First-principles data

compound, system, functional, remark, XPS chemical shift ΔEb of the O 1s level relative to its mean in the defect-free film [eV]
amorphous phase of InGaZnO4 (270 K/ps quench), "O atom (neighbours Ga at 1.89 Å (which has 5 O), Zn at 2.20 Å (4 O), In at 2.20 Å (6 O), In at 2.21 Å (5 O), Zn at 2.47 Å (4 O); 2.78 Å from the defect) at an O vacancy holding one H (charge +1; as H on metal; the missing O was bonded to 2 In and 2 Zn; nearest metals Zn at 1.7 Å, Zn at 2.0 Å, In at 2.1 Å, In at 3.0 Å and In at 3.5 Å)", r²SCAN ΔSCF, "not checked against measurements; a learned potential made the glass; without the cell's charged background, about 0.2 eV higher per unit of positive charge", 0.30